Calculated properties

Au2CuAgGe8P8 (P2, No. 3) / BEEF-vdW (remark: doubtful: it includes the strain energy of another functional's geometry) / alloy formation enthalpy from the P2/c parent compounds AuAgGe4P4 and AuCuGe4P4: 0.496 meV atom⁻¹